Crystal	Case	Theory	Remark	Log10 of the net rate per site in s⁻¹, ignoring competing reactions (150 °C)	Log10 of the net rate per site in s⁻¹, ignoring competing reactions (250 °C)	Log10 of the net rate per site in s⁻¹, ignoring competing reactions (350 °C)
a-HfO$_2$ (6.7 OH/nm²)	reaction O-H* + InMe3 → O-InMe2* + CH4 (InMe3 = trimethylindium) at a full inhibitor layer of aniline (bound by aniline + OH* → C6H6N* + H2O; 4.2 per nm²), less one molecule per cell,, 1.19 nm² cell, gas at 10 Pa	transition-state theory on r2SCAN+rVV10	not checked against measurements; one patch of a glass that a learned potential made; with estimated vibrations	2.7	1.6	0.9